Crystal; Case; Method; Remark; Apparent barrier (transition state vs. separated reactants) [eV]; ΔE‡ (from the adsorbed state) [eV]; Shift of the transition-state energy by the inhibitor, inhibited less uninhibited surface, each at its best site [eV]; Adsorbed-product state energy with respect to the isolated reactants [eV]
non-crystalline SiO2 with 4.1 surface OH groups per square nanometer; "reaction O-H* + RuO4 → O-RuO3(OH)* at a full inhibitor layer of pivalic acid (bound by tBuCOOH + OH* → C5H9O2* + H2O; 2.8 per nm²), less one molecule per cell,, lateral cell area: 1.45 nm²"; optB88-vdW//r2SCAN+rVV10; "not checked against measurements; one patch of a glass that a learned potential made; the slab has a lower form"; 0.74; 1.40; 0.20; 0.52